First-principles data

(100)-oriented Co<sub>3</sub>Si surface (Pmmn, No. 59), t<sub>film</sub> = 7.9 Å by r2SCAN => average nearest-neighbor distance ⟨d<sub>NN</sub>⟩ 2.399 angstrom, distance between the top and bottom atomic planes of the slab 6.236 angstrom, shortest interatomic distance d<sub>min</sub> 2.386 angstrom
Sn<sub>5</sub>Si<sub>3</sub>Ge<sub>2</sub> (Cm, No. 8) by PBEsol => computed E<sub>gap</sub> 0.00 eV
Ag<sub>2</sub>CdSiTe<sub>4</sub> (I-42m, No. 121) by MACE-MPA-0+D3(BJ) (machine-learned potential) => elastic stiffness coefficient c<sub>44</sub> 14.83 GPa, Poisson's ratio from the Hill-averaged bulk and shear moduli 0.388, speed of sound (longitudinal, polycrystalline) 3.162 km/s, transverse sound velocity v<sub>t</sub> of the polycrystalline aggregate 1.351 km/s, θ<sub>D</sub> from elastic constants 144.6 K
AlPtNi12Cu2 (I4/mmm) by MACE-MPA-0 (machine-learned potential) => formation energy -0.10 eV atom⁻¹
Mg<sub>2</sub>Cu<sub>3</sub>Si (P6<sub>3</sub>/mmc, No. 194) by TM (remark: doubtful: it includes the strain energy of another functional's geometry) => formation energy -0.25 eV atom⁻¹
monoclinic TlAsSe₃ (P2₁, No. 4) by PET-MAD-S 1.6 (machine-learned potential) => lowest q = 0 optical phonon frequency ν<sub>opt</sub> (minus sign if imaginary) 21.00 cm^-1
Ag<sub>2</sub>CdGeS<sub>4</sub> (Pmn2<sub>1</sub>, No. 31) by evGW@r2SCAN => computed E<sub>gap</sub> 1.79 eV; vs observed: Ag2CdGeS4 (orthorhombic, Pna2_1, Pna21): band gap = 2.32 eV
CsKZn<sub>2</sub>As<sub>2</sub> (P-3m1, No. 164) by TASK => average electron effective mass 0.11 m_e
(110)-oriented Cs<sub>2</sub>GeBr<sub>6</sub> surface (Fm-3m, No. 225), t<sub>film</sub> = 7.5 Å by HSE03 => conduction band minimum below the vacuum level 4.75 eV
HfRu<sub>2</sub>FeC (P4/mmm, No. 123), neutral vacancy on the hafnium sublattice, pure-element reservoirs, 30-atom supercell by r2SCAN (remark: doubtful) => E<sub>f</sub> 3.66 eV
beta-Lu<sub>2</sub>Si<sub>2</sub>O<sub>7</sub>, tantalum replacing lutetium, 1 out of 6 by r2SCAN (remark: doubtful: two programs disagree under PBEsol) => highest spin magnetic moment among all atomic sites 1.040 Bohr magnetons
(11-20)-oriented SrYPt<sub>2</sub>P<sub>2</sub> surface (P-3m1, No. 164), t<sub>film</sub> = 4.1 Å by PBEsol => surface energy σ 1.34 J/m^2
Sc<sub>4</sub>PS<sub>4</sub> (I4/m, No. 87) by MACE-MPA-0 (machine-learned potential) => VRH shear modulus G 52.60 GPa, VRH Young's modulus 125.1 GPa, elastic stiffness coefficient c<sub>11</sub> 151.1 GPa, elastic stiffness coefficient c<sub>12</sub> 16.21 GPa, elastic stiffness coefficient c<sub>13</sub> 21.08 GPa, elastic stiffness coefficient c<sub>33</sub> 189.0 GPa
Co20Al3B6 (Fm-3m), Se substituting for B, 1 in 6 by HSE06 (remark: doubtful) => total spin moment per cell 28.83 Bohr magnetons
TiVGe (I4/mmm, No. 139), neutral nitrogen interstitial defect, 30-atom host supercell by TPSS => near-Fermi-level density of states (DOS, window half-width ≈ 0.4 eV) 0.542 states/eV per atom
Hf<sub>3</sub>CN<sub>2</sub> (P4/mmm, No. 123), neutral vacancy on the nitrogen sublattice (site 1 of 3), 48-atom host supercell by r2SCAN+SOC => near-Fermi-level density of states (DOS, window half-width ≈ 0.4 eV) 0.251 states/eV per atom